Simulation summary

1. GaP(110)/ZnGeAs2(110) interface: r2SCAN+rVV10 work of separation 1.83 J/m², shortest distance across 2.33 Å, interface dipole 0.06 eV
2. AuZn(110)/HfS2(0001) interface: r2SCAN+rVV10 (remark: this method failed a lab check: work of separation) work of separation 0.54 J/m²
3. TlAsS2(001)/rhombohedral MoS2(0001) interface: r2SCAN+rVV10 work of separation 0.33 J/m², shortest distance across 3.23 Å, interface dipole -0.30 eV
4. TiTe2(0001)/GaAs(110) interface: r2SCAN+rVV10 (remark: this method failed a lab check: work of separation) work of separation 0.24 J/m²
5. W(110) on Ti-ended Ti5Si3(0001) (Mn5Si3 structure): r2SCAN+rVV10 work of separation 3.73 J/m², work of adhesion (at most twice the metal's surface energy) 3.73 J/m², contact angle 93 degrees, spacing 1.83 Å
6. TiN(001)–baddeleyite-structured HfO2(111) interface: r2SCAN+rVV10 (remark: this method failed a lab check: a work of adhesion's change between two substrates) work of separation 0.82 J/m², work of adhesion (at most twice the metal's surface energy) 0.82 J/m², contact angle 123 degrees
7. Fm-3m NbN(100) on Pm-3m CoAl(100): r2SCAN+rVV10 work of separation 4.09 J/m², shortest distance across 1.95 Å, contact potential -1.26 eV
8. Mg(0001)–B-terminated AlB2(10−14) interface: r2SCAN+rVV10 (remark: this method failed its lab check) work of separation 2.11 J/m², work of adhesion (at most twice the metal's surface energy) 1.33 J/m², contact angle 0 degrees
9. ZrH2(101)/Pb2ZrTiO6(110) [perovskite (100)] interface: r2SCAN+rVV10 (remark: this method failed a lab check: work of separation) work of separation 1.69 J/m²
10. YB2(10-11)/V(110) interface: r2SCAN+rVV10 work of separation 4.30 J/m², shortest distance across 2.17 Å, contact potential -0.84 eV
11. Cmcm TiSi2(021) on Ia-3 Gd2O3(110): r2SCAN+rVV10 (remark: this method failed a lab check: work of separation) work of separation 1.44 J/m²
12. Ag2GeO3(001)/Si2CN4(100) interface: r2SCAN+rVV10 work of separation 1.82 J/m², shortest distance across 1.62 Å, interface dipole -1.21 eV
13. NdCd(100)/SnO(001) interface: r2SCAN+rVV10 (remark: this method failed a lab check: work of separation) work of separation 0.90 J/m²
14. Pt2Si(112)/Si3Ge(112) [diamond structure (110)] interface: r2SCAN+rVV10 (remark: this method failed a lab check: work of separation) work of separation 2.87 J/m²
15. P21/c As2Se3(010) on Fm-3m K2Pt(110): r2SCAN+rVV10 work of separation 1.13 J/m², shortest distance across 2.30 Å, interface dipole 2.31 eV
16. hexagonal CdS(11-20)/HfO2(001) (Pbca) interface: r2SCAN+rVV10 work of separation 0.72 J/m², shortest distance across 2.19 Å, interface dipole -0.56 eV